| Formula | System | Functional | Remark | ¹⁷O QCC (C_Q) [MHz] |
|---|---|---|---|---|
| amorphous InGaZnO4 | O atom (bonded to 2 Ga and 1 Zn; 3.77 Å from the defect) at interstitial H (charge -1; as a hydroxyl; nearest metals Zn at 2.4 Å, Ga at 2.6 Å, In at 2.6 Å, In at 2.9 Å and Zn at 3.2 Å) | LAK on r²SCAN geometries | such values missed their lab check; a learned potential made the glass; it may ionize in a larger cell; metals trap two of the electrons, and in HSE06 such forms are almost never as stable as charge +1; includes a lasting rearrangement of the glass | 3.03 |